Simulation summary

Compound & Space group & System & Functional & Remark & Result \\
\hline
Ag$_2$HgSiSTe$_3$ & Cm & - & HSE & - & volume 30 Å³/atom \\
Mg3ZnGa4 & Immm & (100) surface, 7.5 Å film & HSE & doubtful & density of states within about 0.2 eV of the Fermi level 0.314 states/eV per atom \\
Sr$_2$O$_5$I (100) surface & C2 & 13.6 Å film & r²SCAN & doubtful: the cells may differ in a second way, such as a distortion that only some of them made, so their differences needn't come from the stated change & density of states within about 0.2 eV of the Fermi level 0.428 states/eV per atom \\
PdAu$_2$In (100) surface & I$\bar{4}$m2 & 10.3 Å film & optB86b-vdW & - & work function 4.8 eV \\
In$_5$GaP$_3$As$_3$ & Pmm2 & nitrogen at the phosphorus position (N$_{\mathrm{P}}$) (site 3 of 3), 1 in 6 & HISS & - & calculated widest gap near the Fermi level 0.977 eV; calculated gap between filled and empty levels 0.977 eV \\
pyrite-type PbO$_2$ & Pa$\bar{3}$ & selenium at the lead position (Se$_{\mathrm{Pb}}$), 1 in 8 & HSE & - & calculated gap between filled and empty levels 0.000 eV \\
AgZn$_2$BO$_4$ (100) surface & I$\bar{4}$2m & 4.7 Å film & HSE & - & ionization energy 7.2 eV \\
Mg$_2$ZrRh & I4/mmm & - & GGA-PBEsol & - & density of states within about 0.2 eV of the Fermi level 0.532 states/eV per atom; shear modulus (Hill average) 44.27 GPa; Young's modulus (Hill average) 112.0 GPa; elastic constant C11 118.5 GPa; elastic constant C12 79.07 GPa; elastic constant C13 53.88 GPa \\